## dimolybdenum carbide (010) (Pbcn) contact to zinc sulfide (110) (F-43m)
r²SCAN+rVV10 with HSE06 band edges results
remark: this method failed a lab check: a barrier's change between two metals on one substrate
Schottky barrier height for electrons: 1.21 eV
Schottky barrier height for holes: 2.19 eV

## gadolinium scandate (001) (Pnma)/CsS(011) (Immm) stack
r²SCAN+rVV10 with HSE06 band edges results
remark: 4f levels left out
valence band offset Ev(GdScO₃) − Ev(CsS): -0.778 eV
conduction band offset Ec(GdScO₃) − Ec(CsS): 2.80 eV

## Bi2GeO5 (space group Cmc21)
HSE results
computed direct gap Eg^dir: 3.86 eV
computed band gap with SOC: 3.48 eV
measured: Bi2GeO5 (orthorhombic, Cmc21): optical gap = 3.35 eV (powder, nanostructure, from absorption edge near 370 nm, nanosheet microflowers, UV-vis diffuse reflectance)

## ScCuSn (space group P6₃mc, no. 186)
r²SCAN+rVV10 results
mass density: 6.67 g/cm^3
energy relative to the most stable decomposition products: 12 meV atom⁻¹
cohesive energy per atom: 4.55 eV/atom
DOS at EF: 0.15 per eV per atom

## ruthenium dioxide (100) (P4₂/mnm) on barium zirconate (100) (Pm-3m)
r²SCAN+rVV10 results
remark: this method failed a lab check: work of separation
work of separation W_sep: 1.35 J/m^2

## calcium sulfide (100) (Fm-3m) on RbTmS₂(10-11) (R-3m), lattice match 3
r²SCAN+rVV10 results
work of separation W_sep: 0.329 J/m^2
d_min (film–substrate): 3.00 Å
dipole-induced potential shift at the interface: 1.47 eV

## sodium phosphide (10-10) (P6₃/mmc)/lithium cyanamide (101) (I4/mmm) stack
r²SCAN+rVV10 with HSE06 band edges results
valence band offset Ev(Na₃P) − Ev(Li₂CN₂): 2.12 eV
conduction band offset Ec(Na₃P) − Ec(Li₂CN₂): -1.64 eV

## ruthenium dioxide (101) (P4₂/mnm) on MgB₉N(10-11) (R-3m)
r²SCAN+rVV10 results
d_min (film–substrate): 1.42 Å
dipole-induced potential shift at the interface: 0.244 eV